First-principles data

According to PET-MAD-S 1.6+D3(BJ) (machine-learned potential), hexagonal ZnSe (-2.25% uniaxial deformation along [11̄00], cell otherwise fixed) has a strain-induced change in total energy of 3.760 meV atom⁻¹ and a uniaxial tensile stress (negative in compression) of -2.423 GPa.

According to PBEsol, W2AlInS8 in Cm has a R(589 nm) of 40.76 %, a n(589 nm) of 2.988, a k (589 nm) of 2.067, a n(193 nm) of 2.265 and a k (193 nm) of 2.065.